Simulation summary

CsThBrCl4 (Pnma) by r2SCAN+rVV10 => mass per unit volume 3.80 g/cc, decomposition energy (negative if stable) 40 meV atom⁻¹, crystal binding energy relative to isolated atoms 4.41 eV per atom
SrZnSiO4 (No. 1) by PBE => magnetic moment 0.0 μ_B/atom
RbLi2NiF6 (No. 2) by r2SCAN+U => formation energy per atom -2.6 eV per atom
Na3Fe2O5 (P-1) by r2SCAN+U => formation energy per atom -1.7 eV per atom
Ba2GdWO6 (Fm-3m) by r²SCAN => cell volume per atom 15 Å3/atom
MnP2O7 (No. 5) by r2SCAN+U => calculated minimum direct band gap 2.24 eV
LaPO4 (P6222) by PET-MAD => temperature derivative of pressure at constant volume and 300 K from a machine-learned interatomic potential 1.02 MPa/K
RhO (No. 131) by r²SCAN (remark: the magnetic order is undecided) => maximum on-site magnetic moment 0.12 μB, J_s 0.08 T, absolute value of the spin polarization at E_F 6 %, E(lowest non-FM order) − E(FM) 0.7 meV per magnetic atom
Na2LuBiS4 (P2/m) by HSE06 => calculated minimum direct band gap 2.92 eV
beta-PbF2 by G0W0 with spin-orbit coupling => calculated bandgap energy 6.7 eV; vs measured: band gap 5.0 eV (CaF2 type, approximate)
Ba2CuTcO5 (No. 47) by r²SCAN => cell volume per atom 14 Å3/atom
VCoB8 (No. 14) by PBE => cell volume per atom 8 Å3/atom
Cs2HfO3 (No. 63) by PBE => mass per unit volume 6.13 g/cc, decomposition energy (negative if stable) -67 meV atom⁻¹, crystal binding energy relative to isolated atoms 5.32 eV per atom
Ca2MgF6 (No. 71) by r2SCAN+rVV10 => magnetic moment 0.0 μ_B/atom
Hf2CS2 (No. 164) by r²SCAN => magnetic moment 0.0 μ_B/atom
Cs2BaEuI6 (No. 159) by PBE => magnetic moment 0.7 μ_B/atom